Calculated properties

Calculations on atomic H on the Al/Ru-terminated RuAl(110) surface (1.3 H atoms/nm², most stable site) with rev-vdW-DF2 (remark: this method missed its lab check on pure metals) yield a ΔE_ads for ½ H2(g) + * → H* (negative if exothermic) of -0.67 eV.
With r2SCAN+rVV10 on rev-vdW-DF2 geometries, we obtain for an ordered monolayer of the phosphonic acid C18H39O3P (R-PO(OH)2 → RPO3H* + ½ H2, R = octadecyl) on bare Co(0001) (3.81 molecules per nm², 1 per cell) (remark: not checked against measurements; uncertain by about 0.2 μB) an adsorption-induced change in the spin magnetic moment of the ferromagnetic slab of 0.4 μB per molecule.
Calculations on Ga-N bond breaking by acid hydrolysis (H3O⁺, aqueous) in the GaF2(H2O)-NHGa(OH)2(H2O) cluster model of GaN (microsolvated by 3 additional H2O, c(etchant) = 1 mol/L, bond hydrolysis) with ωB97M-V/SMD//B3LYP-D4 (remark: this method missed its lab check; includes the metal's uptake of water; the metal may hold too few waters; forms with a further bridge, which can be much lower, were left out) yield a reactant-complex free energy at 25 °C, referenced to the free reactants of -30.9 kJ mol⁻¹, a relative free energy of the transition state with respect to the separated reactants, Ga-N scission and H transfer at 25 °C of 48.9 kJ mol⁻¹ and a Gibbs free energy of the product complex relative to the separated reactants at 25 °C of -52.1 kJ mol⁻¹.
With r²SCAN, we obtain for tetragonal P42/nmc Hf0.5Zr0.5O2 with N occupying 3.12% of anion sites and compensating V_O on 1.56% of O sites (Hf16Zr16O61N2 SQS supercell, one configuration, matched to the polar phase's (111) plane at -2% biaxial strain, own lowest-energy orientation) (remark: the same calculation in r2SCAN+rVV10 missed its lab check; the tetragonal cell is distorted, and is tetragonal only on average; linear only in small fields; functionals disagree widely) a mean static dielectric constant at fixed strain of 19.9, a static relative permittivity perpendicular to the film plane, strain held fixed, 4-fold axis inclined about 55° to the normal of 15.6, a minimum principal value of the static relative permittivity tensor at fixed strain of 15.4, an intermediate principal clamped static permittivity ε^S of 16.0 and a largest eigenvalue of the static dielectric tensor at fixed strain of 28.4.
With RPBE on r2SCAN geometries, we obtain for a Pt_Ru center in cubic Ru1 Si1 (Pm-3m) (remark: not checked against measurements; may not be converged with the cell's size) a solution energy of Pt relative to bulk Pt and bulk Ru of 1.23 eV.
Calculations on a C atom (in a molecule with no bond to the surface; bonded to O and Co; one of 2 alike) of intact adsorbed CoCp(CO)2 on hydroxylated α-Al2O3(0001), with 15.3 bridging OH per nm² (coverage 0.73 per nm²) with r2SCAN ΔSCF on r2SCAN+rVV10 geometries (remark: its lab check passed, but had no case like this; less sure, as electrons probably drifted into a level that the hole pulls down) yield a C 1s binding energy (referenced to the vacuum level of the adsorbate-free surface, calibrated to one measured line) of 292.13 eV.
Calculations on the F-43m AlAs host with magnesium incorporated at 1.56% of the aluminum lattice positions (3.4×10²⁰ cm⁻³) (without spin-orbit coupling, periodic arrangement of neutral dopant atoms, undoped bulk r2SCAN cell dimensions) with LAK on r2SCAN geometries (remark: not checked against measurements) yield an E_VBM − EF of the pure host at equal hole concentration with a homogeneous compensating background charge of 0.092 eV.
With DD-PBE0 on HSE06 geometries, we obtain for the (Ga_As–Zn_Ga) defect complex in ZB GaAs (charge 0, spin 1/2, about Cs symmetry, nucleus: Ga with 4 As at 2.45 to 2.46 Å, 6.16 Å from the atom with the most spin, mean of 2 alike) (remark: probably depends on the cell's size; the isotropic part lacks core polarization) a Fermi contact term for ⁶⁹Ga of 11.2 MHz and an axial hyperfine coupling constant b of ⁶⁹Ga (with A∥ = a + 2b) of 5.65 MHz.
Calculations on a free-standing (101) film of 8 cation layers cut from polar orthorhombic (Pca21) ZrO2 (polar axis c, with 2 × (OH⁻ added on the positive face and H⁺ added on the negative face) per 37 Å² cell) with r2SCAN on r2SCAN+rVV10 geometries (remark: not checked against measurements; includes the effect of the field from its faces' net charge; the bare film is only metastable; it may have no barrier to the lower form; only metastable) yield an E_ads per charge pair put on the faces of the bare film by taking up H2O (negative if favourable) of -2.119 eV.
Calculations on the reaction SiH2I2* → SiHI2* + H* on Si-terminated PtSi(011) (axes b < a < c) precovered with 6.3 I per nm² (1.58 nm² cell) with harmonic transition-state theory on rev-vdW-DF2 (remark: this method missed its lab check on clean surfaces' barriers; the surface itself rearranges) yield a 200 °C forward rate constant, log10(k/s⁻¹) of -6.6, a 300 °C forward rate constant, log10(k/s⁻¹) of -3.2, a 400 °C forward rate constant, log10(k/s⁻¹) of -0.9 and a log10(k_rev/s⁻¹) at 300 °C, per site at unit coverages of 3.3.
Calculations on the F-43m InSb host with magnesium incorporated at 3.12% of the indium lattice positions (4.5×10²⁰ cm⁻³) (periodic impurity array (q = 0), undoped r2SCAN+rVV10 latt. params., w/o SOC) with TASK on r2SCAN geometries (remark: not checked against measurements) yield an EV(doped) − EV(undoped) with the host cores aligned of 0.028 eV, a retained spectral weight at the valence band maximum (VBM) of 99 %, a magnesium character of the valence band edge of 0.2 %, a doping-induced conduction band edge shift (aligned at the host cores) of 0.110 eV, an unfolded weight at the conduction band edge Ec of 95 % and a Mg share of the CB edge of 0.3 %.
Calculations on La on Zr's site next to interstitial H in ZrSiO4 (I41/amd) (in its lowest form at each charge) with r²SCAN (remark: the pair may not be bound; not checked against measurements) yield a lowest principal value of the defect elastic dipole, q = -2, Fermi energy at the valence-band maximum (expansion positive) of 25.9 eV, a median eigenvalue of Pij for q = -2 and EF = Ev (positive = lattice expansion) of 28.7 eV and a maximum eigenvalue of the elastic dipole tensor Pij for q = -2 and EF = E_VBM (positive = expansive) of 33.5 eV.
Calculations on the reaction Al(dmap)Cl* → Al(dmap)* + Cl* on Al-terminated NiAl(100) (dmap: 1-dimethylamino-2-propoxide) with rev-vdW-DF2 (remark: this method missed its lab check) yield a barrier height from the adsorbed reactant to the transition state of 0.12 eV.
Calculations on the (Vac_Cd–H_i) defect complex in cubic CdTe (most stable geometry for each charge state) with DD-r2SCAN (remark: not checked against measurements) yield a lowest principal value of the defect elastic dipole, q = -1, Fermi energy at the valence-band maximum (expansion positive) of -5.4 eV, a median eigenvalue of Pij for q = -1 and EF = Ev (positive = lattice expansion) of -4.2 eV and a maximum eigenvalue of the elastic dipole tensor Pij for q = -1 and EF = E_VBM (positive = expansive) of -4.2 eV.
With r²SCAN, we obtain for the (N_O–Si_Al) defect complex in rhombohedral LaAlO3 (most stable geometry for each charge state) (remark: rough, as the host's stress is far from linear; not checked against measurements) a relaxation volume in charge state +4 with the Fermi level at the valence band maximum of 15.2 Å3, an Ω_rel for q = +4 with EF at the conduction-band minimum of 11.4 Å3, a slope of defect formation energy vs. (001) biaxial tensile strain, charge state +4, Fermi level at VBM of -276 meV/%, a rate of change of the formation energy with uniaxial-stress tensile strain along [100], q = +4, Fermi energy at the valence band edge, lowest value over orientations of -178 meV/% and a max ∂E_form/∂ε for [100] uniaxial stress, tension positive, maximum taken over orientations, charge state q = +4, εF = VBM of 24 meV/%.
With rev-vdW-DF2, we obtain for the SeMoS/SMoSe bilayer of Janus MoSSe in the AbA BcB configuration (out-of-plane pressure of 1 GPa, stacking labeled bottom to top, anions in uppercase) (remark: not checked against measurements; sensitive to the choice of valence shells) a vertical distance between the nearest atomic planes of adjacent layers of 2.867 Å.